Formula, Space group, Case, Method, Remark, Smallest-magnitude principal value of the ¹⁷O hyperfine tensor [MHz], ¹⁷O HFC principal value Aii (second largest in magnitude) [MHz], ¹⁷O principal hyperfine coupling constant (largest in magnitude) [MHz], Core-polarisation term of the isotropic ¹⁷O HFCC [MHz]
corundum (aluminum(III) oxide), -, "Pt_{Al} center, charge +2, spin 1/2, about C1 symmetry, nucleus: O with 4 Al at 1.85 to 2.00 Å, 3.49 Å from the atom with the most spin", HSE, -, 2.14, 2.19, -14.2, 4.35
monoclinic zirconium(IV) oxide, "P2₁/c, #14", "(Hf_{Zr} + Ti_{Zr}) complex, charge -2, spin 1, about C1 symmetry, nucleus: O with 2 Zr at 1.98 to 2.06 Å and 1 Ti at 2.15 Å, 2.15 Å from the atom with the most spin", HSE, -, 2.80, 3.30, 4.06, -0.15
zircon-type ZrSiO₄, -, "(V_{O} + Hᵢ) complex, charge 0, spin 1/2, about Cs symmetry, nucleus: O with 1 Si at 1.63 Å and 2 Zr at 2.18 to 2.20 Å, 2.18 Å from the atom with the most spin", HSE, this charge is never the stable one, 6.21, 9.59, 12.1, -1.64
ferroelectric orthorhombic hafnium(IV) oxide, -, "(F_{O} + Sr_{Hf}) complex, charge 0, spin 1/2, on the O site with 3 Hf at a mean 2.10 Å, about C1 symmetry, nucleus: O with 1 O at 2.07 Å and 4 Hf at 2.17 to 2.33 Å, 2.07 Å from the atom with the most spin", HSE, this charge is never the stable one; the electron may be partly the host's own, -18.1, -18.5, -195, 50.3
A-type lanthanum sesquioxide, -, "Zn_{La} center, charge +2, spin 3/2, about C3v symmetry, nucleus: O with 4 La at 2.29 to 2.47 Å, 4.93 Å from the atom with the most spin, mean of 3 alike", HSE, "a lower, rearranged state exists; the ground state is unsure", 0.05, 0.06, -3.24, 0.93
magnesium monoxide, "Fm3̄m, #225", "(Al_{Mg} + V_{Mg}) complex, charge 0, spin 1/2, about Cs symmetry, nucleus: O with 6 Mg at 2.08 to 2.14 Å, 2.94 Å from the atom with the most spin, mean of 2 alike", HSE, "HSE06, which gave the structure, may spread the hole too far; its structure isn't quite that of the measured centre", 2.67, 2.69, -11.1, 3.64
β-Ga2O3, C2/m, "Cd on Ga's site, charge 0, spin 1/2, on the Ga site with 6 O at a mean 2.00 Å, about C1 symmetry, nucleus: O with 2 Ga at 1.81 to 1.90 Å and 1 Cd at 2.17 Å, 3.42 Å from the atom with the most spin", HSE, -, 4.18, 4.29, -23.8, 7.85
wurtzite ZnO, P63mc, "Na on Zn's site next to a vacancy of O, charge 0, spin 1/2, about Cs symmetry, nucleus: O with 4 Zn at 1.94 to 2.00 Å, 1.94 Å from the atom with the most spin, mean of 2 alike", HSE, this charge is never the stable one, -14.2, -14.4, -24.7, 2.55